Calculated properties

Ir (Fm-3m), Mn-H pair (Mn on Ir's site and interstitial H), supercell, N_sites = 108 / r2SCAN / Mn–H distance in the lowest-energy configuration found 1.98 angstrom